## bond scission in CC(O)O* to give CO2* and a carbon adatom on Ru(10-15) with a pre-existing oxygen adlayer of 14.8 atoms per nm², slab cell with a surface area of 1.35 nm²
RPBE//rev-vdW-DF2 results
remark: the layer rearranges into a higher form than its reference, and a lower one may exist; the search may have missed a lower arrangement of the layer
activation barrier from the adsorbed reactant: 0.50 eV